DFT results

At the LC-ωPBE-D3(BJ)/SMD//B3LYP-D4 level, the aqueous oxidation of the Si-Si bond of Si(SiH3)(OH)2-SiH3 (a cluster model of silicon) by H2O2 (4 further explicit waters, etchant at 1 mol/L, multistep oxidation) (remark: this method missed its lab check) shows a Gibbs energy of the reactant complex relative to the separated reactants (25 °C) of 16.7 kJ/mol, a Gibbs energy of the intermediate relative to the separated reactants (adduct, 25 °C) of 76.5 kJ/mol, a Gibbs energy of the second transition state relative to the separated reactants (Si-O forms, Si-Si breaks, O-O breaks and H transfer, 25 °C) of 108.8 kJ/mol and a Gibbs energy of the product complex relative to the separated reactants (25 °C) of -526.2 kJ/mol.

At the PBE0-D3(BJ)/SMD//B3LYP-D4 level, hydrolysis of the Hf–O bond in the HfO2 cluster model Hf(OH)3-OHf(OH)3 by H2O in aqueous solution (1 extra explicit H2O, pure water, hydrolysis) (remark: this method missed its lab check; includes the metal's uptake of water; the metal may hold too few waters; forms with a further bridge, which can be much lower, were left out) shows a Gibbs energy of the reactant complex relative to the separated reactants (25 °C) of -23.3 kJ/mol, a Gibbs energy of the transition state relative to the separated reactants (Hf-O breaks, 25 °C) of 14.2 kJ/mol and a Gibbs energy of the product complex relative to the separated reactants (25 °C) of 8.5 kJ/mol.

At the ωB97M-V/C-PCM//B3LYP-D4 level, the aqueous cleavage of the Si-O bond of Si(CH3)2-O in the ring Si(CH3)2O(SiH2O)3 (a cluster model of a low-k organosilicate) by OH⁻ (3 further explicit waters, etchant at 1 mol/L, associative path) (remark: this method missed its lab check) shows a Gibbs energy of the reactant complex relative to the separated reactants (25 °C) of 37.9 kJ/mol, a Gibbs energy of the first transition state relative to the separated reactants (Si-O forms, 25 °C) of 65.4 kJ/mol, a Gibbs energy of the intermediate relative to the separated reactants (adduct, 25 °C) of 42.3 kJ/mol, a Gibbs energy of the second transition state relative to the separated reactants (Si-O breaks, 25 °C) of 50.1 kJ/mol and a Gibbs energy of the product complex relative to the separated reactants (25 °C) of -7.4 kJ/mol.

According to ωB97M-V/SMD//B3LYP-D4, Si–N bond cleavage in Si(CH3)(OH)2-NHSiH3 (SiCN cluster model) by OH⁻ and N(CH3)4⁺ in aqueous solution (3 extra explicit H2O, [preassociated etchant] = 1 M, associative mechanism) (remark: this method missed its lab check) has a Gibbs energy of the reactant complex relative to the separated reactants (25 °C) of -8.2 kJ/mol, a Gibbs energy of the first transition state relative to the separated reactants (Si-O forms and H transfer, 25 °C) of 47.5 kJ/mol, a Gibbs energy of the intermediate relative to the separated reactants (adduct, 25 °C) of 19.5 kJ/mol, a Gibbs energy of the second transition state relative to the separated reactants (Si-N breaks and H transfer, 25 °C) of 61.6 kJ/mol and a Gibbs energy of the product complex relative to the separated reactants (25 °C) of -43.4 kJ/mol.

At the ωB97M-V/SMD//B3LYP-D4 level, Si-H bond breaking of SiH(GeH3)2-H, modeling SiGe, through acid hydrolysis with H3O⁺ in aqueous medium (with 3 extra water molecules treated explicitly, 1 mol L⁻¹ etchant, direct pathway involving no adduct) (remark: this method missed its lab check; probably too high, as the hydronium must stay beside the bond) shows a Gibbs energy of the reactant complex relative to the separated reactants (25 °C) of 33.7 kJ/mol, a Gibbs energy of the transition state relative to the separated reactants (Si-O forms, Si-H breaks and 3 H transfers, 25 °C) of 135.9 kJ/mol and a Gibbs energy of the product complex relative to the separated reactants (25 °C) of -8.8 kJ/mol.

According to ωB97M-V/SMD//B3LYP-D4, the attack of water on SiF3-OSn(OH)3 (a cluster representing tin silicate) that breaks the Si–O bond in aqueous solution (associative mechanism, in pure water, 3 extra water molecules treated explicitly) (remark: this method missed its lab check; includes the metal's uptake of water; the metal may hold too few waters; forms with a further bridge, which can be much lower, were left out) has a Gibbs energy of the reactant complex relative to the separated reactants (25 °C) of -49.9 kJ/mol, a Gibbs energy of the first transition state relative to the separated reactants (Si-O forms, 25 °C) of -23.7 kJ/mol, a Gibbs energy of the first intermediate relative to the separated reactants (adduct, 25 °C) of -28.9 kJ/mol, a Gibbs energy of the second intermediate relative to the separated reactants (adduct, 25 °C) of -43.2 kJ/mol, a Gibbs energy of the third transition state relative to the separated reactants (2 H transfers, 25 °C) of -9.8 kJ/mol and a Gibbs energy of the third intermediate relative to the separated reactants (adduct, 25 °C) of -34.4 kJ/mol.

At the LC-ωPBE-D3(BJ)/SMD//B3LYP-D4 level, hydrolysis of the Zr–O bond in the ZrO2 cluster model Zr(OH)3-OZr(OH)3 by H2O in aqueous solution (hydrolysis pathway, in pure water, 2 extra water molecules treated explicitly) (remark: this method missed its lab check; includes the metal's uptake of water; the metal may hold too few waters; forms with a further bridge, which can be much lower, were left out) shows a Gibbs energy of the reactant complex relative to the separated reactants (25 °C) of -60.4 kJ/mol and a Gibbs energy of the product complex relative to the separated reactants (25 °C) of -11.9 kJ/mol.

According to ωB97M-V/SMD//B3LYP-D4, aqueous-phase scission of the tungsten–oxygen bond in WO2(OH)-OWO2OH (a molecular model for WO3) by H2SO4 (3 extra explicit H2O, [preassociated etchant] = 1 M, via initial coordination of the entering group to the metal) (remark: this method missed its lab check; includes the metal's uptake of water; the metal may hold too few waters; forms with a further bridge, which can be much lower, were left out) has a Gibbs energy of the reactant complex relative to the separated reactants (25 °C) of -28.1 kJ/mol, a Gibbs energy of the first transition state relative to the separated reactants (W-O forms, 25 °C) of -22.6 kJ/mol, a Gibbs energy of the first intermediate relative to the separated reactants (with the bond whole and a new group other than water on the metal, 25 °C) of -35.3 kJ/mol, a Gibbs energy of the second transition state relative to the separated reactants (W-O forms, 25 °C) of -22.1 kJ/mol, a Gibbs energy of the second intermediate relative to the separated reactants (with the bond whole and a new group other than water on the metal, 25 °C) of -47.4 kJ/mol and a Gibbs energy of the third transition state relative to the separated reactants (W-O breaks, 25 °C) of -11.0 kJ/mol.

At the PBE0-D3(BJ)/SMD//B3LYP-D4 level, the aqueous oxidation of the Ge-Ge bond of Ge(OH)2-Ge on an edge of a ten-atom cage cut from germanium and capped with H, as on a (100) face (a cluster model of germanium) by H2O2 (3 further explicit waters, etchant at 1 mol/L, one-step oxidation) (remark: this method missed its lab check) shows a Gibbs energy of the reactant complex relative to the separated reactants (25 °C) of 4.9 kJ/mol, a Gibbs energy of the transition state relative to the separated reactants (2 Ge-O bonds form, Ge-Ge breaks and O-O breaks, 25 °C) of 117.3 kJ/mol and a Gibbs energy of the product complex relative to the separated reactants (25 °C) of -342.8 kJ/mol.

At the r2SCAN-D4/SMD//B3LYP-D4 level, the aqueous oxidation of the Si-As bond of SiH2(OH)-AsH2 (a cluster model of arsenic-doped silicon) by H2O2 with HCl (3 further explicit waters, etchant at 1 mol/L, its parts already together, multistep oxidation) (remark: this method missed its lab check) shows a Gibbs energy of the reactant complex relative to the separated reactants (25 °C) of 15.7 kJ/mol, a Gibbs energy of the first intermediate relative to the separated reactants (adduct, 25 °C) of 43.7 kJ/mol, a Gibbs energy of the second transition state relative to the separated reactants (H transfer, 25 °C) of 39.4 kJ/mol, a Gibbs energy of the second intermediate relative to the separated reactants (adduct, 25 °C) of 44.6 kJ/mol, a Gibbs energy of the third transition state relative to the separated reactants (As-O forms, Si-As breaks, O-O breaks and H transfer, 25 °C) of 52.6 kJ/mol and a Gibbs energy of the product complex relative to the separated reactants (25 °C) of -370.8 kJ/mol.

According to ωB97M-V/C-PCM//B3LYP-D4, aqueous acid attack by H3O⁺ on cluster-modeled InAs (In(OH)2(H2O)-AsH2) with hydrolytic In-As bond rupture (extra explicit H2O: 2, etchant: 1 mol/L, reaction type: hydrolysis) (remark: this method missed its lab check; includes the metal's uptake of water; the metal may hold too few waters) has a Gibbs energy of the reactant complex relative to the separated reactants (25 °C) of -66.7 kJ/mol, a Gibbs energy of the first transition state relative to the separated reactants (3 H transfers, 25 °C) of 57.6 kJ/mol, a Gibbs energy of the intermediate relative to the separated reactants (with the bond whole and no new group other than water on the metal, 25 °C) of 6.5 kJ/mol, a Gibbs energy of the second transition state relative to the separated reactants (In-As breaks, 25 °C) of 10.1 kJ/mol and a Gibbs energy of the product complex relative to the separated reactants (25 °C) of -5.4 kJ/mol.

At the PBE0-D3(BJ)/SMD//B3LYP-D4 level, the aqueous cleavage of the Hf-O bond of HfF3-OHf(OH)3 (a cluster model of HfO2) by H2O2 (keeping its O-O bond) (3 further explicit waters, etchant at 1 mol/L, a path on which the metal first binds the new group) (remark: this method missed its lab check; includes the metal's uptake of water; the metal may hold too few waters; forms with a further bridge, which can be much lower, were left out) shows a Gibbs energy of the reactant complex relative to the separated reactants (25 °C) of -84.3 kJ/mol, a Gibbs energy of the first transition state relative to the separated reactants (Hf-O forms, 25 °C) of -59.9 kJ/mol, a Gibbs energy of the first intermediate relative to the separated reactants (with the bond whole and a new group other than water on the metal, 25 °C) of -94.9 kJ/mol, a Gibbs energy of the second transition state relative to the separated reactants (H transfer, 25 °C) of -95.1 kJ/mol, a Gibbs energy of the second intermediate relative to the separated reactants (with the bond whole and a new group other than water on the metal, 25 °C) of -111.7 kJ/mol and a Gibbs energy of the third intermediate relative to the separated reactants (with the bond whole and a new group other than water on the metal, 25 °C) of -105.1 kJ/mol.

At the ωB97M-V/C-PCM//B3LYP-D4 level, the etch reaction of SiF3-SiH3 with NH4⁺/F⁻ (silicon cluster model, Si-Si bond breaking, aqueous) (3 extra explicit H2O, [preassociated etchant] = 1 M, associative mechanism) (remark: this method missed its lab check) shows a Gibbs energy of the reactant complex relative to the separated reactants (25 °C) of 27.7 kJ/mol, a Gibbs energy of the first intermediate relative to the separated reactants (adduct, 25 °C) of -25.3 kJ/mol, a Gibbs energy of the second transition state relative to the separated reactants (Si-O forms, 25 °C) of -1.7 kJ/mol, a Gibbs energy of the second intermediate relative to the separated reactants (adduct, 25 °C) of -4.4 kJ/mol, a Gibbs energy of the third transition state relative to the separated reactants (Si-Si breaks, 25 °C) of 60.2 kJ/mol and a Gibbs energy of the third intermediate relative to the separated reactants (with the bond broken and a new group on the center, 25 °C) of 42.5 kJ/mol.

At the PBE0-D3(BJ)/SMD//B3LYP-D4 level, NH3-assisted hydrolysis of the Si–Ge bond in the SiGe cluster model Si(OH)3-GeH3 in aqueous solution (3 additional explicit H₂O, etchant at 1 mol L⁻¹, associative reaction path) (remark: this method missed its lab check) shows a Gibbs energy of the reactant complex relative to the separated reactants (25 °C) of 4.8 kJ/mol, a Gibbs energy of the first transition state relative to the separated reactants (Si-O forms, 25 °C) of 61.7 kJ/mol, a Gibbs energy of the first intermediate relative to the separated reactants (adduct, 25 °C) of 52.8 kJ/mol, a Gibbs energy of the second intermediate relative to the separated reactants (adduct, 25 °C) of 41.5 kJ/mol, a Gibbs energy of the third intermediate relative to the separated reactants (with the bond broken and a new group on the center, 25 °C) of -5.1 kJ/mol and a Gibbs energy of the fourth transition state relative to the separated reactants (H transfer, 25 °C) of 6.8 kJ/mol.

According to ωB97M-V/SMD//B3LYP-D4, bond-breaking attack by aqueous HF, with H3O⁺ present, on the Sn–O bond of the Sn-silicate model cluster SnF3–OSi(OH)3 (3 extra explicit H2O, [preassociated etchant] = 1 M, via initial coordination of the entering group to the metal) (remark: this method missed its lab check; includes the metal's uptake of water; the metal may hold too few waters; forms with a further bridge, which can be much lower, were left out) has a Gibbs energy of the reactant complex relative to the separated reactants (25 °C) of -84.5 kJ/mol, a Gibbs energy of the first transition state relative to the separated reactants (Sn-F forms and H transfer, 25 °C) of -53.3 kJ/mol, a Gibbs energy of the first intermediate relative to the separated reactants (with the bond whole and a new group other than water on the metal, 25 °C) of -102.2 kJ/mol, a Gibbs energy of the second intermediate relative to the separated reactants (with the bond whole and a new group other than water on the metal, 25 °C) of -97.5 kJ/mol, a Gibbs energy of the third transition state relative to the separated reactants (Sn-O breaks, 25 °C) of -73.5 kJ/mol and a Gibbs energy of the product complex relative to the separated reactants (25 °C) of -110.3 kJ/mol.

According to ωB97M-V/C-PCM//B3LYP-D4, hydrolysis of the Ge–O bond of Ge(OH)3-OSiH3 (a cluster model of SiGe oxide) in aqueous solution (microsolvated with 1 extra H2O, in neat H2O, associative (via adduct)) (remark: this method missed its lab check) has a Gibbs energy of the reactant complex relative to the separated reactants (25 °C) of 17.4 kJ/mol, a Gibbs energy of the intermediate relative to the separated reactants (adduct, 25 °C) of 23.8 kJ/mol, a Gibbs energy of the second transition state relative to the separated reactants (Ge-O breaks and 2 H transfers, 25 °C) of 79.0 kJ/mol and a Gibbs energy of the product complex relative to the separated reactants (25 °C) of 27.6 kJ/mol.

According to ωB97M-V/C-PCM//B3LYP-D4, aqueous-phase scission of the silicon–oxygen bond in Si(OH)2F-OSi(OH)3 (a molecular model for SiO2) by HF (without additional explicit water molecules, etchant 1 mol L⁻¹, associative route) (remark: this method missed its lab check) has a Gibbs energy of the reactant complex relative to the separated reactants (25 °C) of 3.9 kJ/mol, a Gibbs energy of the first transition state relative to the separated reactants (Si-F forms and H transfer, 25 °C) of 99.2 kJ/mol, a Gibbs energy of the intermediate relative to the separated reactants (adduct, 25 °C) of 2.0 kJ/mol, a Gibbs energy of the second transition state relative to the separated reactants (Si-O breaks and H transfer, 25 °C) of 96.3 kJ/mol and a Gibbs energy of the product complex relative to the separated reactants (25 °C) of -6.1 kJ/mol.

At the r2SCAN-D4/SMD//B3LYP-D4 level, the aqueous cleavage of the Si-N bond of SiF3-NHBH2 (a cluster model of SiBN) by HF (3 further explicit waters, etchant at 1 mol/L, associative path) (remark: this method missed its lab check) shows a Gibbs energy of the reactant complex relative to the separated reactants (25 °C) of 23.6 kJ/mol, a Gibbs energy of the first transition state relative to the separated reactants (Si-F forms and 2 H transfers, 25 °C) of 24.0 kJ/mol, a Gibbs energy of the first intermediate relative to the separated reactants (adduct, 25 °C) of -1.4 kJ/mol, a Gibbs energy of the second transition state relative to the separated reactants (2 H transfers, 25 °C) of 35.3 kJ/mol, a Gibbs energy of the second intermediate relative to the separated reactants (adduct, 25 °C) of 18.7 kJ/mol and a Gibbs energy of the product complex relative to the separated reactants (25 °C) of -43.6 kJ/mol.

According to LC-ωPBE-D3(BJ)/SMD//B3LYP-D4, the GaF2(H2O)-NHGa(OH)2(H2O) + H2O2(aq) Ga-N bond-cleavage step without O-O scission, on a cluster model of GaN (3 additional explicit water molecules, 1 M etchant, pathway in which the metal first binds the incoming group) (remark: this method missed its lab check; includes the metal's uptake of water; the metal may hold too few waters; forms with a further bridge, which can be much lower, were left out) has a Gibbs energy of the reactant complex relative to the separated reactants (25 °C) of 1.4 kJ/mol, a Gibbs energy of the first transition state relative to the separated reactants (2 Ga-O bonds form and H transfer, 25 °C) of 39.9 kJ/mol, a Gibbs energy of the intermediate relative to the separated reactants (with the bond whole and a new group other than water on the metal, 25 °C) of 7.8 kJ/mol, a Gibbs energy of the second transition state relative to the separated reactants (Ga-N breaks, 25 °C) of 81.2 kJ/mol and a Gibbs energy of the product complex relative to the separated reactants (25 °C) of -7.4 kJ/mol.

At the r2SCAN-D4/SMD//B3LYP-D4 level, SiH(OH)2-NHSiH3 + HO2⁻ (O-O intact) in aqueous solution, Si-N bond cleavage (silicon nitride cluster model) (3 additional explicit H₂O, etchant at 1 mol L⁻¹, associative reaction path) (remark: this method missed its lab check) shows a Gibbs energy of the reactant complex relative to the separated reactants (25 °C) of -17.9 kJ/mol, a Gibbs energy of the first transition state relative to the separated reactants (Si-O forms, 25 °C) of 16.9 kJ/mol, a Gibbs energy of the first intermediate relative to the separated reactants (adduct, 25 °C) of 5.2 kJ/mol, a Gibbs energy of the second transition state relative to the separated reactants (H transfer, 25 °C) of 9.9 kJ/mol, a Gibbs energy of the second intermediate relative to the separated reactants (adduct, 25 °C) of 1.5 kJ/mol and a Gibbs energy of the third transition state relative to the separated reactants (Si-N breaks, 25 °C) of 3.5 kJ/mol.

According to r2SCAN-D4/SMD//B3LYP-D4, the aqueous cleavage of the Si-O bond of Si-OH at a corner of the cube Si8O12, whose other corners bear H (a cluster model of SiO2) by F⁻ (3 additional explicit H₂O, etchant at 1 mol L⁻¹, associative reaction path) (remark: this method missed its lab check) has a Gibbs energy of the reactant complex relative to the separated reactants (25 °C) of 11.4 kJ/mol, a Gibbs energy of the first transition state relative to the separated reactants (Si-F forms, 25 °C) of 42.0 kJ/mol, a Gibbs energy of the intermediate relative to the separated reactants (adduct, 25 °C) of 22.0 kJ/mol, a Gibbs energy of the second transition state relative to the separated reactants (Si-O breaks, 25 °C) of 99.5 kJ/mol and a Gibbs energy of the product complex relative to the separated reactants (25 °C) of 86.1 kJ/mol.

At the ωB97M-V/C-PCM//B3LYP-D4 level, the aqueous oxidation of the Si-H bond of Si(SiH3)(OH)2-H (a cluster model of silicon) by H2O2 with F⁻ (3 further explicit waters, etchant at 1 mol/L, its parts already together, multistep oxidation) (remark: this method missed its lab check) shows a Gibbs energy of the reactant complex relative to the separated reactants (25 °C) of 3.4 kJ/mol, a Gibbs energy of the first transition state relative to the separated reactants (Si-O forms and 2 H transfers, 25 °C) of 90.7 kJ/mol, a Gibbs energy of the intermediate relative to the separated reactants (adduct, 25 °C) of 34.8 kJ/mol and a Gibbs energy of the product complex relative to the separated reactants (25 °C) of -438.7 kJ/mol.

According to ωB97M-V/SMD//B3LYP-D4, Si(NH2)2(OH)-NH2 + HO2⁻ (O-O intact) in aqueous solution, Si-N bond cleavage (silicon nitride cluster model) (3 additional explicit H₂O, etchant at 1 mol L⁻¹, associative reaction path) (remark: this method missed its lab check) has a Gibbs energy of the reactant complex relative to the separated reactants (25 °C) of 5.0 kJ/mol, a Gibbs energy of the first transition state relative to the separated reactants (Si-O forms, 25 °C) of 38.2 kJ/mol, a Gibbs energy of the first intermediate relative to the separated reactants (adduct, 25 °C) of 18.9 kJ/mol, a Gibbs energy of the second transition state relative to the separated reactants (H transfer, 25 °C) of 33.2 kJ/mol, a Gibbs energy of the second intermediate relative to the separated reactants (adduct, 25 °C) of 8.0 kJ/mol and a Gibbs energy of the third transition state relative to the separated reactants (H transfer, 25 °C) of 15.1 kJ/mol.

At the r2SCAN-D4/SMD//B3LYP-D4 level, the aqueous-phase reaction of OH⁻ with SiH2(SiH3)-SiH3 (Si cluster model) that breaks the Si-Si bond (4 additional explicit H₂O, etchant at 1 mol L⁻¹, associative reaction path) (remark: this method missed its lab check) shows a Gibbs energy of the reactant complex relative to the separated reactants (25 °C) of 26.3 kJ/mol, a Gibbs energy of the first transition state relative to the separated reactants (Si-O forms, 25 °C) of 48.3 kJ/mol, a Gibbs energy of the first intermediate relative to the separated reactants (adduct, 25 °C) of 37.0 kJ/mol, a Gibbs energy of the second transition state relative to the separated reactants (Si-Si breaks, 25 °C) of 62.5 kJ/mol, a Gibbs energy of the second intermediate relative to the separated reactants (with the bond broken and a new group on the center, 25 °C) of 39.8 kJ/mol and a Gibbs energy of the third transition state relative to the separated reactants (H transfer, 25 °C) of 34.7 kJ/mol.

According to LC-ωPBE-D3(BJ)/SMD//B3LYP-D4, Si–H oxidation in SiH(SiH3)2–H (Si model cluster) by HO2⁻(aq) (non-concerted oxidation, 1 mol dm⁻³ etchant, no further explicit water molecules) (remark: this method missed its lab check; with so few waters the separated reactants lie too high, so the etchant seems too reactive) has a Gibbs energy of the reactant complex relative to the separated reactants (25 °C) of 25.8 kJ/mol, a Gibbs energy of the intermediate relative to the separated reactants (adduct, 25 °C) of 1.3 kJ/mol, a Gibbs energy of the second transition state relative to the separated reactants (H-O forms, Si-H breaks and O-O breaks, 25 °C) of 78.5 kJ/mol and a Gibbs energy of the product complex relative to the separated reactants (25 °C) of -422.8 kJ/mol.

According to ωB97M-V/C-PCM//B3LYP-D4, the aqueous cleavage of the Si-H bond of SiH2(OH)-H by OH⁻ (3 further explicit waters, etchant at 1 mol/L, associative path) (remark: this method missed its lab check) has a Gibbs energy of the reactant complex relative to the separated reactants (25 °C) of -16.2 kJ/mol, a Gibbs energy of the first transition state relative to the separated reactants (Si-O forms and H transfer, 25 °C) of 34.2 kJ/mol, a Gibbs energy of the first intermediate relative to the separated reactants (adduct, 25 °C) of 7.6 kJ/mol, a Gibbs energy of the second transition state relative to the separated reactants (Si-H breaks, 25 °C) of 40.5 kJ/mol, a Gibbs energy of the second intermediate relative to the separated reactants (with the bond broken and a new group on the center, 25 °C) of 6.9 kJ/mol and a Gibbs energy of the third transition state relative to the separated reactants (H transfer, 25 °C) of 11.7 kJ/mol.

According to LC-ωPBE-D3(BJ)/SMD//B3LYP-D4, the aqueous cleavage of the Si-P bond of SiF3-PH2 (a cluster model of phosphorus-doped silicon) by HF (3 additional explicit H₂O, etchant at 1 mol L⁻¹, associative reaction path) (remark: this method missed its lab check) has a Gibbs energy of the reactant complex relative to the separated reactants (25 °C) of 36.6 kJ/mol, a Gibbs energy of the first transition state relative to the separated reactants (Si-F forms and 2 H transfers, 25 °C) of 37.7 kJ/mol, a Gibbs energy of the first intermediate relative to the separated reactants (adduct, 25 °C) of 5.1 kJ/mol, a Gibbs energy of the second transition state relative to the separated reactants (2 H transfers, 25 °C) of 25.7 kJ/mol, a Gibbs energy of the second intermediate relative to the separated reactants (adduct, 25 °C) of -25.8 kJ/mol and a Gibbs energy of the third transition state relative to the separated reactants (Si-O forms, 25 °C) of -15.1 kJ/mol.

According to ωB97M-V/SMD//B3LYP-D4, aqueous-phase scission of the titanium–oxygen bond in Ti(OH)F2-OTi(OH)3 (a molecular model for TiO2) by HCl (3 extra explicit H2O, [preassociated etchant] = 1 M, via initial coordination of the entering group to the metal) (remark: this method missed its lab check; includes the metal's uptake of water; the metal may hold too few waters; forms with a further bridge, which can be much lower, were left out) has a Gibbs energy of the reactant complex relative to the separated reactants (25 °C) of -43.7 kJ/mol, a Gibbs energy of the intermediate relative to the separated reactants (with the bond whole and a new group other than water on the metal, 25 °C) of -29.8 kJ/mol, a Gibbs energy of the second transition state relative to the separated reactants (Ti-O breaks, 25 °C) of -5.8 kJ/mol and a Gibbs energy of the product complex relative to the separated reactants (25 °C) of -28.2 kJ/mol.

At the r2SCAN-D4/SMD//B3LYP-D4 level, the aqueous cleavage of the Si-O bond of Si(C2H5)(CH3)2-OSiH3 (a cluster model of a silylated oxide or low-k film) by HF (3 further explicit waters, etchant at 1 mol/L, direct path with no adduct) (remark: this method missed its lab check) shows a Gibbs energy of the reactant complex relative to the separated reactants (25 °C) of 23.8 kJ/mol, a Gibbs energy of the transition state relative to the separated reactants (Si-F forms, Si-O breaks and 4 H transfers, 25 °C) of 99.2 kJ/mol and a Gibbs energy of the product complex relative to the separated reactants (25 °C) of 18.0 kJ/mol.

At the LC-ωPBE-D3(BJ)/SMD//B3LYP-D4 level, the breaking of the Sc-N bond in a cluster model of ScN, Sc(OH)F(H2O)-NHSc(OH)2(H2O), on reaction with HF2⁻ in the aqueous phase (3 additional explicit water molecules, 1 M etchant, pathway in which the metal first binds the incoming group) (remark: this method missed its lab check; includes the metal's uptake of water; the metal may hold too few waters; forms with a further bridge, which can be much lower, were left out) shows a Gibbs energy of the reactant complex relative to the separated reactants (25 °C) of -77.1 kJ/mol, a Gibbs energy of the first transition state relative to the separated reactants (Sc-F forms, 25 °C) of -41.9 kJ/mol, a Gibbs energy of the first intermediate relative to the separated reactants (with the bond whole and a new group other than water on the metal, 25 °C) of -103.3 kJ/mol, a Gibbs energy of the second transition state relative to the separated reactants (Sc-F forms, 25 °C) of -69.7 kJ/mol, a Gibbs energy of the second intermediate relative to the separated reactants (with the bond whole and a new group other than water on the metal, 25 °C) of -129.8 kJ/mol and a Gibbs energy of the third transition state relative to the separated reactants (Sc-N breaks and H transfer, 25 °C) of -81.1 kJ/mol.

At the ωB97M-V/C-PCM//B3LYP-D4 level, Si-H bond breaking of Si(GeH3)3-H, modeling SiGe, through acid hydrolysis with H3O⁺ in aqueous medium (with 3 extra water molecules treated explicitly, 1 mol L⁻¹ etchant, direct pathway involving no adduct) (remark: this method missed its lab check; probably too high, as the hydronium must stay beside the bond) shows a Gibbs energy of the reactant complex relative to the separated reactants (25 °C) of 60.9 kJ/mol, a Gibbs energy of the transition state relative to the separated reactants (Si-O forms, Si-H breaks and 3 H transfers, 25 °C) of 158.6 kJ/mol and a Gibbs energy of the product complex relative to the separated reactants (25 °C) of 12.2 kJ/mol.

According to ωB97M-V/SMD//B3LYP-D4, the aqueous-phase reaction of OH⁻ with Si(SiH3)2(OH)-SiH3 (Si cluster model) that breaks the Si-Si bond (2 additional explicit H₂O, etchant at 1 mol L⁻¹, associative reaction path) (remark: this method missed its lab check) has a Gibbs energy of the reactant complex relative to the separated reactants (25 °C) of -29.5 kJ/mol, a Gibbs energy of the first transition state relative to the separated reactants (Si-O forms and H transfer, 25 °C) of 25.0 kJ/mol, a Gibbs energy of the first intermediate relative to the separated reactants (adduct, 25 °C) of 1.6 kJ/mol, a Gibbs energy of the second transition state relative to the separated reactants (Si-Si breaks, 25 °C) of 15.2 kJ/mol, a Gibbs energy of the second intermediate relative to the separated reactants (with the bond broken and a new group on the center, 25 °C) of -9.6 kJ/mol and a Gibbs energy of the third transition state relative to the separated reactants (H transfer, 25 °C) of -5.9 kJ/mol.